Calculated properties

Compound & Symmetry & Functional & Result \\
\hline
SrAu4Ga2Sn & R-3m & DFT-r2SCAN & interband ε2 (0.5 eV) 37; interband ε2 (0.75 eV) 28; interband ε2 (1 eV) 36; interband ε2 (1.25 eV) 48; interband ε2 (1.5 eV) 44; interband ε2 (2 eV) 26 \\
Ba2MgPt2Sn3 & Cm & DFT-r2SCAN & interband ε2 (3 eV) 11; interband ε2 (5 eV) 5.8 \\
LaPdGe2 & Immm & DFT-r2SCAN & interband ε2 (3 eV) 14; interband ε2 (5 eV) 9.2 \\
MgMnP & P4/nmm & DFT-r2SCAN & interband ε2 (0.5 eV) 19; interband ε2 (0.75 eV) 12; interband ε2 (1 eV) 12; interband ε2 (1.25 eV) 12; interband ε2 (1.5 eV) 14; interband ε2 (2 eV) 15 \\
BaCaCuSi3 & Fmmm & DFT-r2SCAN & interband ε2 (3 eV) 13; interband ε2 (5 eV) 7.0 \\
FeNiGe4 & I4/mcm & DFT-r2SCAN & interband ε2 (3 eV) 23; interband ε2 (5 eV) 14 \\
Mg2Ag4Zn3 & C2/m & DFT-r2SCAN & interband ε2 (3 eV) 11; interband ε2 (5 eV) 2.6 \\
CaTi2Rh2 & I4/mmm & DFT-r2SCAN & interband ε2 (3 eV) 14; interband ε2 (5 eV) 11 \\
VW6Mo5 & Immm & DFT-r2SCAN & interband ε2 (0.5 eV) 29; interband ε2 (0.75 eV) 28; interband ε2 (1 eV) 30; interband ε2 (1.25 eV) 31; interband ε2 (1.5 eV) 32; interband ε2 (2 eV) 24 \\
Ca3Mg2Ag4 & C2/m & DFT-r2SCAN & interband ε2 (0.5 eV) 95; interband ε2 (0.75 eV) 41; interband ε2 (1 eV) 21; interband ε2 (1.25 eV) 14; interband ε2 (1.5 eV) 10; interband ε2 (2 eV) 7.1 \\
LiErSn & P6_3mc & DFT-r2SCAN & interband ε2 (3 eV) 10; interband ε2 (5 eV) 9.2 \\
Pd2InAl & P4/mmm & DFT-r2SCAN & interband ε2 (3 eV) 9.0; interband ε2 (5 eV) 6.8 \\